DFT results

According to DFT (r2SCAN), orthorhombic Cd2ZnS3 (Imm2) has a magnetic moment of 0.0 μB per atom. According to DFT (r2SCAN), aluminum has a shear modulus of 44.3 GPa and a Young's modulus of 115 GPa. As measured, it has a shear modulus of 26 GPa (fcc) and a Young's modulus of 68.9 GPa (fcc, 298 K). According to DFT (r2SCAN), tetragonal rubidium hexabromotellurate (I4/m) has a formation energy of -1.2 eV per atom. At the DFT (r2SCAN) level, Li4Ni5O10 (P-1) shows a volume of 9 Å³ per atom. According to r2SCAN with spin-orbit coupling in second variation, Fe6CoSi (R-3m) has an orbital moment of the most magnetic atom in r2SCAN of 0.040 μB. According to DD-r2SCANH with spin-orbit coupling, rhombohedral CdAlSbS (R3m) has an excess of the least direct gap over the band gap by DD-r2SCANH of 0.00 eV. At the r2SCAN+D4 level, ZrGeTe4 (Cmc21) shows a density of 6.15 g/cm³ and an energy above competing phases of -26 meV/atom. At the DFT (r2SCAN) level, monoclinic TiV5 (C2/m) shows a shear modulus of 57 GPa and a Young's modulus of 149 GPa. At the PBEsol+DMFT at 600 K with a fixed double counting level, hexagonal Lu2Co3Ru (P63/mmc) shows a magnetic ions' share of the states at the poorer edge of the gap by DMFT, taken as 0 if there is no gap or a wide band sets it of 0.00 %. According to DFT (r2SCAN), rock-salt indium(III) phosphide (100) (Fm-3m) has a surface energy of 0.5 J/m². Experimentally, InP (F-43m) has a surface energy of 0.86 J/m² ((110) face, fracture surface energy). According to LAK, monoclinic Sr3Zn2P4 (C2/m) has a volume of 24 Å³ per atom. At the DFT (r2SCAN) level, tetragonal YTi2Ga4 (I4/mmm) shows a shear modulus of 62 GPa and a Young's modulus of 154 GPa. According to DFT (r2SCAN), rhombohedral Sc5Ti3N8 (R-3m) has a volume of 11 Å³ per atom. According to hybrid DFT (HSE06), orthorhombic Ba2TeCl2 (Pnma) has a computed least direct gap of 2.45 eV. At the DFT (r2SCAN) level, orthorhombic VMn2B4 (Immm) shows a formation energy of -0.6 eV per atom. At the r2SCAN+rVV10 level, monoclinic BaSn3S4 (P21/m) shows a volume of 26 Å³ per atom. According to r2SCAN+U, orthorhombic terbium manganite has a bulk modulus of 174 GPa. Experiment gives TbMnO3 (Pnma) a bulk modulus of 188 GPa (orthorhombic, synchrotron XRD). At the diffusion Monte Carlo on cohesion (with LDA's fixed nodes, against r2SCAN) level, oxide argyrodite Li6O(PO4)Br shows a correction by diffusion Monte Carlo to the cohesive energy of 0.04 eV per atom. According to DFT (r2SCAN), tetragonal Zr3Pd4Bi4 (I-42m) has a density of 9.54 g/cm³, an energy above competing phases of -30 meV/atom and a cohesive energy of 4.47 eV/atom. At the DFT (r2SCAN) level, La2IrGe3 (P6/mmm) shows a formation energy of -0.9 eV per atom. At the hybrid DFT (HSE06) level, Cd2OS (I-42d) shows a magnetic moment of 0.0 μB per atom. At the r2SCAN+U level, monoclinic Sr2MnTeO6 (P21/c) shows a bulk modulus of 134 GPa. At the hybrid DFT (HSE06) level, rhombohedral perovskite BiAlO3 shows a computed least direct gap of 4.14 eV. At the DFT (r2SCAN) level, Ni (Fm-3m) shows a formation energy of 0.0 eV per atom. According to hybrid DFT (HSE06), monoclinic Sr2P2Se6 (P21/c) has a computed band gap of 3.2 eV. At the r2SCAN+rVV10 level, hexagonal Zr5Sn3B (21-30) (P63/mcm) shows a surface energy of 1.8 J/m². At the the RPA on the spins' coupling (on r2SCAN+U's orbitals) level, tetragonal strontium nickel molybdate shows a lead of parallel spins by the RPA of -14 meV per magnetic atom. At the DFT (r2SCAN) level, tetragonal NaAlTe2 (I4/mcm) shows a magnetic moment of 0.0 μB per atom. At the diffusion Monte Carlo on cohesion (with LDA's fixed nodes) level, orthorhombic Mg2SiSe4 (Pnma) shows a cohesive energy by diffusion Monte Carlo of 3.68 eV per atom. At the r2SCAN+rVV10 level, TlBiSe2 (R-3m) shows a formation energy of -0.5 eV per atom. At the hybrid DFT (HSE06) level, orthorhombic yttrium orthoferrite (Pnma) shows a computed band gap of 3.6 eV. Measurements on YFeO3 (Pnma) find a band gap of 2.58 eV (indirect, n-type). At the DFT (r2SCAN) level, ThMnSi2 (Cmcm) shows a bulk modulus of 102 GPa.